First-principles data

| crystal | space group | system | theory | remark | result |
|---|---|---|---|---|---|
| AlN(0001) with its top Al layer fully capped by OH and H2O in a 3:1 ratio | - | Cl atom (no bond to the surface; accepting 3 H bonds from O) of reacted SiH2Cl2 (split into ClH2Si (on O) and Cl (with no bond to the surface)), surface coverage 1.00 nm⁻² | r²SCAN on r²SCAN+rVV10 geometries | the slab has an unscreened polarization field; the surface is metastable, as it has a lower form; other products may be lower | Bader charge of Cl (ground state) -0.73 e; Bader charge of Cl (with the core hole, counting its charge) 0.05 e; adsorbate's gain of Bader electrons with the core hole (which overstates the charge transfer) 0.21 |
| bare rutile TiO2(110) | - | Cl atom (in Cl3Si; bonded to Si; Cl-Si 2.01 Å; one of 2 alike) of the adsorbed product of the step Si2Cl6 → SiCl3* + SiCl3* (SiCl3 = trichlorosilyl), coverage 0.87 per nm² | r²SCAN on r²SCAN+rVV10 geometries | the product may have lower forms | Bader charge of Cl (ground state) -0.71 e; Bader charge of Cl (with the core hole, counting its charge) 0.04 e; adsorbate's gain of Bader electrons with the core hole (which overstates the charge transfer) 0.18 |
| bare amorphous Al2O3 | - | Cl atom (bonded to Si, and to Al of the surface) of intact adsorbed SiMe3Cl, coverage 0.90 per nm² | r²SCAN on r²SCAN+rVV10 geometries | one small patch, and a learned potential made the glass; at best metastable, as a reacted form is lower | Bader charge of Cl (ground state) -0.80 e; Bader charge of Cl (with the core hole, counting its charge) -0.04 e; adsorbate's gain of Bader electrons with the core hole (which overstates the charge transfer) 0.09 |
| MgO with a hydroxylated (111) face carrying bridging OH at an areal density of 13.1 nm⁻² | - | Cl atom (bonded to Si; accepting 2 H bonds from O; Cl-Si 2.25 Å) of intact adsorbed SiH2Cl2, surface coverage 1.09 nm⁻² | r²SCAN on r²SCAN+rVV10 geometries | at best metastable, as a reacted form is lower; a bond of the surface opens | Bader charge of Cl (ground state) -0.77 e; Bader charge of Cl (with the core hole, counting its charge) 0.00 e; adsorbate's gain of Bader electrons with the core hole (which overstates the charge transfer) 0.13 |
| p(2×1)-O/Mo(110) (0.5 ML, threefold hollow) | - | Cl atom (in Cl4W; bonded to W, and to 2 Mo of the surface) of reacted WCl5 (split into Cl4W (on Mo and O) and Cl (on Mo)), surface coverage 0.89 nm⁻² | r²SCAN on r²SCAN+rVV10 geometries | other products may be lower | Bader charge of Cl (ground state) -0.56 e; Bader charge of Cl (with the core hole, counting its charge) -0.04 e; adsorbate's gain of Bader electrons with the core hole (which overstates the charge transfer) 0.63 |
| molybdenum mononitride (MoN) | Pnma, no. 62 | Cl diffusing interstitially, resting state Cl_N plus kicked-out N, rate-limiting saddle of three-dimensional migration, CN = 4 Mo + 5 N, off-lattice host Mo and N | r2SCAN | - | Bader charge of Cl -0.53 e; Bader volume of Cl 13.1 Å³ |
| bare Pd(111) | - | Cl atom (bonded to 3 Pd of the surface) of reacted SiCl4 (split into Cl3Si (on Pd) and Cl (on Pd)), coverage 0.95 per nm² | r²SCAN on r²SCAN+rVV10 geometries | other products may be lower | Bader charge of Cl (ground state) -0.37 e; Bader charge of Cl (with the core hole, counting its charge) 0.01 e; adsorbate's gain of Bader electrons with the core hole (which overstates the charge transfer) 0.66 |
| a-HfO2 (6.7 OH/nm²) | - | Cl atom (bonded to Ge, and to Hf of the surface) of intact adsorbed GeCl4, surface coverage 0.84 nm⁻² | r²SCAN on r²SCAN+rVV10 geometries | one small patch, and a learned potential made the glass; at best metastable, as a reacted form is lower | Bader charge of Cl (ground state) -0.62 e; Bader charge of Cl (with the core hole, counting its charge) 0.04 e; adsorbate's gain of Bader electrons with the core hole (which overstates the charge transfer) 0.19 |
| clean Rh(111) | - | Cl atom (in Cl3Si; bonded to Si, and to Rh of the surface; one of 2 alike) of the adsorbed product of the step SiCl4 → SiCl3* + Cl*, surface coverage 1.01 nm⁻² | r²SCAN on r²SCAN+rVV10 geometries | the product may have lower forms | Bader charge of Cl (ground state) -0.66 e; Bader charge of Cl (with the core hole, counting its charge) -0.08 e; adsorbate's gain of Bader electrons with the core hole (which overstates the charge transfer) 0.69 |
| clean Pt(111) | - | Cl atom (bonded to 3 Pt of the surface; one of 2 alike) of the adsorbed product of the step WCl4* → WCl3* + Cl* (earlier: WCl5 dissociates at its bond to Cl), surface coverage 0.94 nm⁻² | r²SCAN on r²SCAN+rVV10 geometries | the program warned about the relaxation's electronic state; the product may have lower forms | Bader charge of Cl (ground state) -0.31 e; Bader charge of Cl (with the core hole, counting its charge) 0.03 e; adsorbate's gain of Bader electrons with the core hole (which overstates the charge transfer) 0.71 |
| hydroxylated wurtzite ZnO(0001), with 5.6 bridging OH per nm² | - | Cl atom (bonded to O and Zn of the surface; accepting an H bond from O) of reacted Cl2 (split into Cl (on Zn) and Cl (on O and Zn)), coverage 0.92 per nm² | r²SCAN on r²SCAN+rVV10 geometries | the slab has an unscreened polarization field; other products may be lower; less sure, as electrons probably drifted into a level that the hole pulls down | Bader charge of Cl (with the core hole, counting its charge) 0.46 e; adsorbate's gain of Bader electrons with the core hole (which overstates the charge transfer) 0.56 |
| hydroxylated monoclinic ZrO2(-111), with 4.5 bridging OH per nm² | - | Cl atom (bonded to Al) of intact adsorbed AlCl3, coverage 0.75 per nm² | r²SCAN on r²SCAN+rVV10 geometries | a bond of the surface opens | Bader charge of Cl (ground state) -0.82 e; Bader charge of Cl (with the core hole, counting its charge) 0.02 e; adsorbate's gain of Bader electrons with the core hole (which overstates the charge transfer) 0.15 |